Calculated properties

Q: What does r2SCAN give for monoclinic lutetium dicarbide (LuC₂) (C2/m, monoclinic)?
A: The E_f is -0.44 eV/atom.
When LuC2 (I4/mmm) is measured, the formation enthalpy is -117 kJ/mol (298 K).

Q: What does r2SCAN+SOC give for rhombohedral Ta₅C₃As₂ (R-3m, rhombohedral) (remark: doubtful: it includes the strain energy of another functional's geometry)?
A: The E_f is -0.65 eV/atom.

Q: What does N12 give for rhombohedral AlGa₃As₃Sb (R3m, rhombohedral)?
A: The E_f is -0.25 eV/atom.

Task: estimate the r2SCAN result for AgInS2 (Ama2).
Answer: E_f -0.52 eV/atom

Q: What does HSE06 give for tetragonal Pd₃AuY₂ (P4mm, tetragonal)?
A: The E_f is -0.96 eV/atom.

Q: What does SevenNet-0 (machine-learned potential) give for triclinic Zn₂Cd₂MgO₅ (P1, triclinic)?
A: The E_f is -1.51 eV/atom.

Q: What does r2SCAN give for cubic lead(II) metasilicate (PbSiO₃) (Pm-3m, cubic)?
A: The E_f is -2.00 eV/atom.
In the lab, PbSiO3 (alamosite, P2/c) shows a formation enthalpy of -273.83 kcal/mol, or -2.3749 eV/atom.

Q: What does HSE06 give for rhombohedral Mo₅Ta₃ (R32, rhombohedral) (remark: doubtful: it includes the strain energy of another functional's geometry)?
A: The E_f is 0.01 eV/atom.

Task: estimate the r2SCAN result for tetragonal Fe₂Mo₃ (P4/mmm, tetragonal).
Answer: E_f 0.20 eV/atom

Task: estimate the r2SCAN result for tetragonal NiSc₂Ca (P4/mmm, tetragonal).
Answer: E_f -0.12 eV/atom

Task: estimate the WC result for BaPdSe2O6 (C2/c) (remark: doubtful: it includes the strain energy of another functional's geometry).
Answer: E_f -1.30 eV/atom

Q: What does r2SCAN give for hexagonal PdSrSb (P6₃/mmc, hexagonal)?
A: The E_f is -1.01 eV/atom.

Task: estimate the PBEsol result for tetragonal PbV₂ (I4/mmm, tetragonal).
Answer: E_f 0.22 eV/atom

Q: What does PBEsol give for Ba2LuGaAu2Te6 (C2/m)?
A: The E_f is -0.90 eV/atom.

Task: estimate the PBEsol result for monoclinic TaRbP₂O₈ (C2/m, monoclinic).
Answer: E_f -2.57 eV/atom

Task: estimate the optB88-vdW result for Y2LuHf3Ir6 (Immm) (remark: doubtful: it includes the strain energy of another functional's geometry).
Answer: E_f -0.92 eV/atom